r2SCAN run on 4H polytype of SiC containing 10^18.3 Al dopant atoms/cm³ after growth at 2200 °C in a 10^−1 bar hydrogen ambient with anion share 1 (remark: hydrogen from H2 or its compound with the anion, whichever gives it the lower chemical potential) finished: common logarithm of the number of holes per cubic centimeter = 17.67, acceptor level E_A = 0.160 eV, dopant supersaturation = -1.84 eV